{"compound": "low-quartz SiO2 (0001) surface covered with geminal silanols at 9.7 OH groups per nm²", "system": "etch step (*O)SiF3 + CH3F(g) → *OCH3 + SiF4(g) (CH3F breaking the last Si-O back bond; once the site has reacted with 1 HF), cell area 1.44 nm²", "method": "r2SCAN+rVV10", "HOMO level of the slab before the etch step (E_vac = 0) [eV]": -8.18, "LUMO level of the slab before the etch step (E_vac = 0) [eV]": -1.93}
{"compound": "regular Al–O bond, near-interface, Al2SiO5 on GaN(0001)", "system": "1.1 Å into the amorphous Al2SiO5 from interface 2, the N face, (000-1), of GaN against Al2SiO5, total charge 0, reaction: Al-O + H2 → Al-H + H-O", "method": "HISS", "remark": "one path at one site in one model; the bonds that change differ from those named; the products have a lower arrangement; not checked against measurements", "barrier height for the reverse reaction [eV]": 0.60, "reaction energy, ΔE [eV]": 0.75}
{"compound": "volume diffusion of In in fcc Ir", "method": "RPBE", "remark": "the same calculation in r2SCAN missed its lab check", "Q_d, including any defect formation [eV]": 3.67}
{"compound": "a-GeSe", "system": "one H2 molecule", "method": "r2SCAN on r2SCAN+rVV10 geometries", "remark": "not checked against measurements; a learned potential made the glass", "incorporation energy at the lowest-energy site (relative to the isolated gas species, negative if bound, median of 5 supercells) [eV]": 0.09}
{"compound": "interstitial phosphorus just below the silicon-terminated (112) surface of tetragonal WSi2", "system": "P: 1.2 at./nm², strongest-binding site 2.15–4.3 Å deep", "method": "rev-vdW-DF2", "remark": "this method missed its lab check on pure metals; metastable, as a structure with a displaced host atom lies over 1 eV lower", "absorption energy of P relative to PH3(g) − 3/2 H2(g) (negative = exothermic) [eV]": 5.31, "E − E(P on surface) [eV]": 6.41}
{"compound": "4H-SiC", "system": "defect pair of boron at the carbon position and germanium at the silicon position, 4H polytype, charge +1, spin 1, on the hexagonal site of Si and the quasi-cubic site of C, about C1 symmetry, nucleus: Si with 3 C at 1.87 to 1.88 Å and 1 B at 2.00 Å, 2.0 Å from the atom with the most spin", "method": "HSE", "remark": "the ground state is unsure; the isotropic part lacks core polarization", "²⁹Si a_iso [MHz]": 4.64, "b(²⁹Si) (A∥ = a + 2b) [MHz]": -8.93}
{"compound": "(110) surface of molybdenum, initially bare, with 4.8 bromine atoms added per square nanometer", "system": "recoil ejection of MoBr from the surface, whole MoBr group kicked away from the surface along its normal, ligands shared with neighbours included, 10 Mo-Mo and 2 Br-Mo surface bonds, Mo 2.13 Å below the topmost atom, 0.84 nm² slab cell at 0 K, single trajectory, 9.63 eV recoil", "method": "r2SCAN molecular dynamics", "instantaneous restoring force experienced by the MoBr moiety at time 171.67 fs [eV/Å]": 1.55, "instantaneous restoring force experienced by the MoBr moiety at time 231.67 fs [eV/Å]": 0.90, "instantaneous restoring force experienced by the MoBr moiety at time 327.67 fs [eV/Å]": 0.24}
{"compound": "step AlCl3* → AlCl2* + Cl* on Cl-precovered IrAl(110) (Al/Ir termination, 7.8 Cl nm⁻²)", "system": "supercell area of 1.02 nm²", "method": "r2SCAN+rVV10//rev-vdW-DF2", "remark": "the same calculation in rev-vdW-DF2 missed its lab check on clean surfaces' barriers; an adsorbed state may be short-lived; it may split as it lands; the layer rearranges into a higher form than its reference, and a lower one may exist; only an estimate, as no saddle converged; the reactant is unbound in this method, so this means little", "activation energy from the adsorbed reactant [eV]": 0.43}
{"compound": "bare ZrN(100)", "system": "ordered monolayer of the carboxylic acid C13H26O2 (R-COOH → RCOO* + ½ H2, R = dodecyl), 3.82 molecules per nm², 2 per cell", "method": "BEEF-vdW on rev-vdW-DF2 geometries", "remark": "not checked against measurements", "energy change per molecule on reaction of the gas with the uncoated surface (negative if energy is released) [eV]": -3.62, "work function of the unfunctionalized surface [eV]": 2.70}
{"compound": "theta-Al2O3", "space_group": "C2/m", "system": "F on O's site next to a vacancy of O, charge 0, spin 1/2, on the O site with 3 Al at a mean 1.83 Å and the O site with 3 Al at a mean 1.79 Å, about C1 symmetry, nucleus: O with 3 Al at 1.75 to 1.89 Å, 3.09 Å from the atom with the most spin", "method": "r2SCAN on HSE06 geometries", "¹⁷O quadrupolar coupling constant C_Q [MHz]": 2.63, "local spin population from Voronoi analysis [electrons]": 0.037}
{"compound": "interstitial H near the HfO2/GaAs(110) interface", "system": "5.4 Å into the amorphous HfO2 from interface 1, the upper (110) face of GaAs against HfO2, bonded to 1 O at charge +1, bonded to 2 Hf at charge -1", "method": "HSE", "remark": "one site in one model; one charge is only metastable; the H stays a proton, with its electrons on the stack's own atoms; this method missed its lab check", "thermodynamic transition level ε(0/-1) relative to the valence band maximum of amorphous HfO2 [eV]": 2.08, "trap depth below the conduction band of amorphous HfO2, 0/-1 transition [eV]": 3.47}
{"compound": "amorphous In-Ga-Zn oxide (In:Ga:Zn = 3:2:1)", "system": "O atom (bonded to 3 In; 2.77 Å from the defect) at an O vacancy (charge +2; the missing O was bonded to 2 In, 1 Ga and 1 Zn; nearest metals In at 2.5 Å, Zn at 2.5 Å, In at 2.6 Å, Ga at 3.1 Å and Ga at 3.1 Å)", "method": "r²SCAN", "remark": "not checked against measurements; a learned potential made the glass; without the cell's charged background, about 0.2 eV higher per unit of positive charge; with the core hole its sign may differ", "initial-state O 1s core-level binding energy shift relative to the O average in the defect-free film [eV]": -0.21, "initial-state O 1s core-level binding energy shift relative to the same atom in the defect-free structure [eV]": 0.23}
{"compound": "SiH3CH3* → SiH2CH3* + H* on Co/Si-terminated CoSi(100) with 1.9 Cp/nm² preadsorbed", "system": "supercell area of 1.56 nm²", "method": "rev-vdW-DF2", "remark": "not checked against measurements; it may split as it lands", "reaction energy E_rxn, non-interacting separate adsorbates [eV]": -0.35}
{"compound": "a-In2O3", "system": "one H2 molecule, guest stationary in the most stable position of one cell, its centre 2.22 Å from the nearest atom of the empty glass, nearest guest–host pair H–O at 2.10 Å", "method": "r2SCAN+rVV10", "remark": "a learned potential made the glass; for the intact gas, which may also react with the glass", "guest harm. vib. freq. (highest, glass fixed) [cm⁻¹]": 4130, "2nd highest harmonic normal-mode frequency of the gas species with the glass network fixed [cm⁻¹]": 800, "3rd highest guest harmonic frequency in the frozen-host approximation [cm⁻¹]": 750, "4th largest harmonic wavenumber of the guest species with the host immobilized [cm⁻¹]": 620, "5th largest harmonic wavenumber of the guest species with the host immobilized [cm⁻¹]": 530, "6th largest harmonic wavenumber of the guest species with the host immobilized [cm⁻¹]": 350}
{"compound": "amorphous multicomponent oxide with In, Ga and Zn cations in a mole ratio of 1:4:1", "system": "O atom (bonded to 3 Ga at 1.81 to 1.93 Å), non-defective cell, melt-quench realization 8", "method": "HSE06 on r2SCAN geometries", "remark": "such values missed their lab check; a learned potential made the glass", "¹⁷O QCC (C_Q) [MHz]": 5.07}
{"compound": "2H-AlN", "system": "vanadium at the aluminum position, uncharged, 2 unpaired e⁻", "method": "HSE06 (partly with r2SCAN force constants) + T-matrix", "remark": "not checked against measurements; leaves out scattering by the defect's spin or reorientation", "first (lowest) phonon-scattering resonance frequency, from phase shifts, whether sharp or broad [THz]": 4.9}
{"compound": "gas-phase reaction e + Nb(CF3)Cl4 → CF3⁺ + NbCl4 + 2e", "method": "B2GP-PLYP-D3(BJ)//ωB97X-D3(BJ)", "remark": "not checked against measurements", "thermochemical threshold at 0 K [eV]": 10.61}
{"compound": "ordered Hf0.5Zr0.5O2", "space_group": "#7", "system": "defect pair of tungsten at the hafnium position and an interstitial hydrogen atom, polar orthorhombic, Hf–Zr ordered on alternate (001) planes, defect charge -1, spin 1, roughly C1-symmetric", "method": "HSE", "sum of H atomic spin populations [electrons]": 0.07, "sum of Hf atomic spin populations [electrons]": 0.02, "sum of O atomic spin populations [electrons]": 0.39, "sum of W atomic spin populations [electrons]": 1.46, "sum of Zr atomic spin populations [electrons]": 0.06}
{"compound": "gas-phase dissociation La(NH2)(OiPr)2⁻ → La(NH2)(OiPr)⁻ + OiPr", "method": "ωB97M-V//ωB97X-D3(BJ)", "remark": "not checked against measurements", "ΔE_diss(0 K) [eV]": 4.49}
{"compound": "the reaction Si2H6* + F* → SiH3SiH2* + HF* on Si-terminated C54-TiSi2(111) precovered with 15.4 F per nm²", "system": "1.36 nm² cell", "method": "RPBE//rev-vdW-DF2", "remark": "the surface itself rearranges; the layer rearranges into a lower form than its reference; it may split as it lands; an adsorbed state may be short-lived; the layer has a lower arrangement that the search missed; may include a further rebuilding of the surface", "activation energy relative to the separately adsorbed reactants [eV]": 2.84}
{"compound": "PtSi", "space_group": "#62", "system": "MnP prototype, b < a < c setting, pure shear stress on (010) along [100], other strains free to relax", "method": "r²SCAN", "remark": "in r2SCAN the structure is unstable, or nearly so, even before it's strained", "energy increase ΔE relative to the unsheared crystal at 1.4% shear strain [meV/atom]": 0.5, "energy increase ΔE relative to the unsheared crystal at 3.5% shear strain [meV/atom]": 3.0, "energy increase ΔE relative to the unsheared crystal at 7% shear strain [meV/atom]": 11.4, "energy increase ΔE relative to the unsheared crystal at 10.5% shear strain [meV/atom]": 23.6, "energy increase ΔE relative to the unsheared crystal at 14% shear strain [meV/atom]": 38.0, "energy increase ΔE relative to the unsheared crystal at 17.5% shear strain [meV/atom]": 53.7}
{"compound": "cleavage of the Si–O bond by aqueous OH⁻ in the Si(OSiH3)F2-OSiH3 cluster model of SiO2", "system": "etchant 1 mol dm⁻³, 1 additional explicit solvent water, associative mechanism", "method": "PBE0-D3(BJ)/SMD//B3LYP-D4", "remark": "this method missed its lab check; the change with temperature is unreliable; with so few waters the barrier may be far off", "log10 of the per-bond transition state theory rate in s⁻¹ at 80 °C in 1 M etchant": 4.0}
{"compound": "tellurantimony (Sb2Te3)", "system": "interstitial argon atom", "method": "r2SCAN+rVV10", "Bader charge on Ar for defect charge state q = 0 [e]": -0.11}
{"compound": "amorphous In-Ga mixed oxide with a molar In-to-Ga ratio of 1:5", "system": "H atom (of a hydroxyl; nearest O at 0.969 and 2.04 Å; its O has Ga at 1.87 Å (which has 4 O), Ga at 2.29 Å (5 O)) at interstitial H (charge -1; as a hydroxyl; nearest metals Ga at 2.4 Å, Ga at 2.6 Å, Ga at 2.7 Å, Ga at 2.7 Å and Ga at 2.8 Å)", "method": "HSE06 on r2SCAN geometries", "remark": "such values missed their lab check, which had only other elements; a learned potential made the glass; metals trap two of the electrons, and in HSE06 such forms are almost never as stable as charge +1", "quadrupolar coupling C_Q(²H) [MHz]": 0.287, "asymmetry parameter of the nuclear quadrupole interaction": 0.06}